First-principles data

4H-silicon carbide, molybdenum in an interstitial position (Mo<sub>i</sub>), 4H polytype, charge +3, spin 3/2, about C3v symmetry, nucleus: Si with 4 C at 1.76 to 2.06 Å and 1 Mo at 2.27 Å, 2.27 Å from the atom with the most spin, mean of 3 alike by HSE06 (remark: the ground state is unsure) => Voronoi atomic spin population ρ 0.054 electrons, local s-channel spin population (PAW-sphere projection) -0.004 electrons, PAW-sphere p spin population of the atom 0.002 electrons, d-projected spin magnetization within the atom's PAW sphere 0.023 electrons
monoclinic hafnia, cadmium substitutional on hafnium (Cd<sub>Hf</sub>), charge -1, spin 1/2, about C1 symmetry, nucleus: Hf with 7 O at 1.98 to 2.31 Å, 4.69 Å from the atom with the most spin by HSE06 (remark: this charge is never the stable one) => Voronoi atomic spin population ρ 0.002 electrons, PAW-sphere p spin population of the atom 0.001 electrons, d-projected spin magnetization within the atom's PAW sphere 0.001 electrons